DFT results

compound & symmetry & system & theory & remark & substitution energy [eV] \\
\hline
In₄P₂AsSb & I4̄ & selenium dopant on an arsenic site, 1 in 5 & optB88-vdW & doubtful: it includes the strain energy of another functional's geometry & -0.43 \\